r²SCAN+rVV10 run on cubic NaI(100)/hexagonal BeO(11-20) finished: work of separation (WoS) = 0.262 J/m^2, minimum interfacial distance = 2.96 angstrom, dipole-induced potential shift at the interface = -0.0295 eV